Computed values

Gd3(BO3)S3(001) [P-1] (top layer S, then S and Gd) was studied in r²SCAN, where its moment within spheres of topmost atoms (Gd) equals 6.90 μB. Within r²SCAN, the (001) face of EuSi2 (europium disilicide) [I41/amd] (top layer half a layer of Eu, then Si) is found to have a moment within spheres of topmost atoms (Eu) of 6.85 μB.